substitutional Pt at the Mo site 3.1 Å below the Si-terminated (112) surface of tetragonal MoSi2 / RPBE on rescaled rev-vdW-DF2 geometries (remark: the same calculation in rev-vdW-DF2 missed its lab check on pure metals) / substitution energy (Pt taken from solid Pt, Mo returned to solid Mo): 0.92 eV / segregation energy (from the like site 5.0 Å deep, negative if this site is favored): -0.40 eV
gaseous HfF(NMe2)3, name: tris(dimethylamido)fluorohafnium / r²SCAN-D4//ωB97X-D3(BJ) (remark: not checked against measurements; the ion is at best metastable) / adiabatic electron affinity: -0.50 eV / anion vertical detachment energy: 0.76 eV
baddeleyite-type hafnium dioxide, complex formed by F substituting for O and interstitial H (F_O–H_i), S = 1/2 center of charge +1 and roughly C1 symmetry, on the O site coordinated by 3 Hf at 2.08 Å on average / DD-PBE0 on HSE06 geometries (remark: this charge is never the stable one) / net spin on all the F atoms: 0.00 electrons / net spin on all the H atoms: 0.01 electrons / net spin on all the Hf atoms: 0.63 electrons / net spin on all the O atoms: 0.36 electrons
gaseous CH3CH2I / ωB97X-D3(BJ) / dipole moment: 1.91 D
the gas-phase reaction SnMe3(tBu) → SnMe3 + tBu / a collision-limit estimate on ωB97M-V//PBE0-D3(BJ) (remark: not checked against measurements) / log10 of an upper bound on the high-pressure rate constant in s⁻¹ (200 °C): -7.6 / log10 of an upper bound on the high-pressure rate constant in s⁻¹ (300 °C): -2.7 / log10 of an upper bound on the high-pressure rate constant in s⁻¹ (400 °C): 0.7
a-Si2N2O surface with 1.7 NH2 nm⁻², 3.4 OH nm⁻² and 3.4 NH nm⁻², reaction NH2* + aniline → NHPh* + NH3, A = 1.18 nm², P = 10 Pa / transition-state theory on ωB97M-V//r²SCAN+rVV10 (remark: r2SCAN+rVV10 missed its lab check on sticking probabilities; a lower path may exist; its edge-sharing tetrahedra may be unusually reactive; one patch of a glass that a learned potential made; the slab has a lower form) / log10 of the net rate per site in s⁻¹, ignoring competing reactions (150 °C): -11.4 / log10 of the net rate per site in s⁻¹, ignoring competing reactions (250 °C): -9.5 / log10 of the net rate per site in s⁻¹, ignoring competing reactions (350 °C): -8.3 / log10 of the net rate per site in s⁻¹, ignoring competing reactions (450 °C): -7.3
InGaZnO4 in the amorphous phase, O atom (bonded to 3 In and 1 Zn; 3.55 Å from the defect) at an O vacancy (charge 0; the missing O was bonded to 1 In, 1 Ga and 1 Zn; nearest metals Zn at 1.6 Å, Ga at 1.9 Å, In at 1.9 Å, Ga at 2.6 Å and Ga at 3.0 Å) / r2SCAN meta-GGA (remark: such values missed their lab check; a learned potential made the glass; the sign means little, as η is near 1) / quadrupole coupling C_Q of ¹⁷O: 2.23 MHz / field-gradient asymmetry η: 0.99
amorphous Si3N4 with 4.3 NH2 and 4.3 NH per nm², inhibitor layer of butanethiol (bound by BuSH + NH2* → C4H9S* + NH3), 1.16 nm² cell / r²SCAN+rVV10 (remark: this method missed its lab check on layers' densities and losses; one patch of a glass that a learned potential made; the slab has a lower form; this layer may not form) / reaction energy per added molecule (from 0 to 0.9 per nm²): -0.37 eV / reaction energy per added molecule (from 0.9 to 1.7 per nm²): -0.35 eV / reaction energy per added molecule (from 1.7 to 2.6 per nm²): -0.41 eV / reaction energy per added molecule (from 2.6 to 3.4 per nm²): 0.14 eV
perovskite cell of 8 SrTiO3 units with 6 of its strontium atoms replaced by calcium, single SQS, zero stress, space group P42mc, pseudocubic axes a ≤ b ≤ c / DFT (PBEsol) (remark: not checked against measurements) / lattice constant a: 3.816 Å / lattice constant b: 3.816 Å / lattice constant c: 3.880 Å / volume per formula unit: 56.49 Å³
electron-induced heterolytic dissociation Ni(CO)2(PH3) → Ni(CO)2⁻ + PH3⁺ in the gas phase / r²SCAN-D4//ωB97X-D3(BJ) (remark: not checked against measurements; the double hybrid and the other functionals disagree) / thermochemical threshold energy at 0 K: 10.23 eV
permingeatite (Cu3SbSe4), r2SCAN lattice parameters and atomic positions / DFT (PBEsol) / ballistic conductance per area (across the (001) plane): 0.153 ×10¹⁵ S/m² / ballistic conductance per area (across the (100) plane): 0.196 ×10¹⁵ S/m² / ballistic conductance per area (across the (110) plane): 0.196 ×10¹⁵ S/m² / ballistic conductance per area (across the (101) plane): 0.186 ×10¹⁵ S/m² / ballistic conductance per area (across the (111) plane): 0.191 ×10¹⁵ S/m²
W (110), bare, reaction EtSH → C2H5S* + H* (by C-H scission; EtSH = ethanethiol), A = 1.13 nm², P = 10 Pa / transition-state theory on rev-vdW-DF2//r²SCAN+rVV10 (remark: this method missed its lab check on sticking probabilities; assumes that the H is carried off; with estimated vibrations) / log10 of the net rate per site in s⁻¹, ignoring competing reactions (150 °C): 4.5 / log10 of the net rate per site in s⁻¹, ignoring competing reactions (250 °C): 4.5 / log10 of the net rate per site in s⁻¹, ignoring competing reactions (350 °C): 4.4 / log10 of the net rate per site in s⁻¹, ignoring competing reactions (450 °C): 4.4
the gas-phase ion-pair formation e⁻ + PtCl(CO)2 → Pt(CO)2⁺ + Cl⁻ + e⁻ / ωB97M-V//ωB97X-D3(BJ) (remark: not checked against measurements) / thermochemical threshold energy at 0 K: 7.26 eV
ZrBr4 adsorbed on Si-terminated ZrSi2(021) (axes c < a < b) / detailed balance with unit sticking on optB88-vdW//rev-vdW-DF2 (remark: the same calculation in rev-vdW-DF2 missed its lab check on binding energies) / log10 of the desorption rate constant in s⁻¹ (200 °C): 0.2 / log10 of the desorption rate constant in s⁻¹ (300 °C): 3.2 / log10 of the desorption rate constant in s⁻¹ (400 °C): 5.3
F⁻ attack on B(OH)F–OSi(OH)3 with B–O bond rupture in water (molecular model of borosilicate glass), plus 3 explicit H2O, etchant conc. 1 M, proceeding associatively / r²SCAN-D4/SMD//B3LYP-D4 (remark: this method missed its lab check; no saddle was found, so a constrained structure stands in for it) / Gibbs energy of the second transition state relative to the separated reactants (B-O breaks, 25 °C): 53.1 kJ/mol
GeS2 glass, reaction Ge-S + HF → Ge-F + H-S of one molecule with one Ge-S bond, representative scissile bond of 2.27 Å, attacked Ge center 4-fold coordinated by S, departing S 2-fold by Ge with a bond angle of 82° / r²SCAN on r²SCAN+rVV10 geometries (remark: the same calculation in r2SCAN+rVV10 missed its lab check on reaction energies; a learned potential made the glass) / reaction energy (from the free gas and the empty glass, negative if favourable): -0.10 eV
w-aluminium nitride, complex formed by Si substituting for Al and the N self-interstitial (Si_Al–N_i), most stable geometry for each charge state / r2SCAN meta-GGA (remark: the pair may not be bound; not checked against measurements) / relaxation volume (charge +2, Fermi level at the valence band top): 9.5 Å³ / relaxation volume (charge +2, Fermi level at the conduction band bottom): 23.0 Å³ / slope of the formation energy with tensile biaxial strain in the (001) plane (charge +2, Fermi level at the valence band top): -35 meV/% / slope of the formation energy with tensile strain under uniaxial stress along [100] (charge +2, Fermi level at the valence band top, minimum over orientations): -46 meV/% / slope of the formation energy with tensile strain under uniaxial stress along [100] (charge +2, Fermi level at the valence band top, maximum over orientations): 54 meV/%
CH3CH2C(ads) → CH3CHC(ads) + H(ads) on the Ru(10-15) surface / RPBE//rev-vdW-DF2 (remark: not checked against measurements) / reaction energy (each species adsorbed separately): -0.24 eV
F interstitial in amorphous In-Ga-O (In:Ga = 1:5), fluoride site at q = -1, F–In bond lengths 2.15 and 2.30 Å, Fermi level at the CBM, referenced to ½F2 / HSE06 hybrid DFT (remark: a learned potential made the glass; not checked against measurements; one site in one model) / formation energy (charge -1): -2.92 eV
orthorhombic antipolar polymorph of ZrO2 with Pbca symmetry, at zero stress / HSE06 on r²SCAN+rVV10 geometries (remark: not checked against measurements) / highest filled level relative to the polar Pca21 phase's (aligned at the anions): -0.13 eV / lowest empty level relative to the polar Pca21 phase's (aligned at the anions): -0.15 eV
Si–O bond cleavage in Si(OH)3-OSi(OH)3 (SiO2 cluster model) by acetic acid in aqueous solution, plus 3 explicit H2O, etchant conc. 1 M, proceeding associatively / ωB97M-V/SMD//B3LYP-D4 (remark: this method missed its lab check) / electronic energy of the product complex relative to the separated reactants: -30.3 kJ/mol
cobalt disilicide (CoSi2), {100}-microfaceted close-packed step (A step) on the (111) surface, CaF₂ structure, non-reconstructed, from vicinal (223) with monolayer steps separated by 15.2 Å terraces, complete Si–Co–Si sandwich on top, step-edge termination with the third lowest PBEsol energy midway between the Si-rich and Co-rich limits, fewest neighbors on Co (4), 1 fewer Si per edge repeat than bulk and terraces account for / r²SCAN+rVV10 on rescaled PBEsol geometries (remark: such dipoles came out smaller than the few measured ones) / step dipole moment per period (positive if it lowers the work function): 0.715 D
c-boron monophosphide, interstitial N (N_i), charge state +1, free-carrier scattering neglected / HSE06 (partly with r²SCAN force constants) + T-matrix and Boltzmann transport (remark: the same calculation in r2SCAN missed its lab check on dopants that give free carriers; from a small supercell, whose images affect the defect strongly) / threshold defect concentration (lowering the lattice thermal conductivity at 300 K by 10%): 2.5e+18 cm⁻³ / threshold defect concentration (lowering the lattice thermal conductivity at 300 K by 50%): 4.4e+19 cm⁻³
Si–O hydrolysis (cluster: SiF3-OSiF3, model for: SiO2, reagent and solvent: water), +3 explicit H2O, pure H2O, associative / PBE0-D3(BJ)/SMD//B3LYP-D4 (remark: this method missed its lab check; the change with temperature is unreliable) / log10 of the Eyring rate per bond in s⁻¹ (80 °C, in pure water): 8.0 / log10 of the Eyring rate per bond in s⁻¹ (160 °C, in pure water): 7.4